formula	space group	system	method	result
PtBiSb	P213, cubic	(001) slab, 6.6 Å film	LDA	density of electronic states g(E) within roughly 0.2 eV on either side of the Fermi level 0.317 states/eV per atom
Sc3InAl3N7	Cm, monoclinic	neutral N vacancy defect (site 1 of 7), 42-atom cell, from the pure elements	PBEsol	formation energy E_f 3.27 eV
SnGeO2	P4/nmm	neutral Sn interstitial, 32-atom cell, from the pure elements	rVV10	formation energy E_f 4.30 eV
HfNiSi3	Cmmm, orthorhombic	(100) slab, 7.7 Å film	LDA	density of electronic states g(E) within roughly 0.2 eV on either side of the Fermi level 0.372 states/eV per atom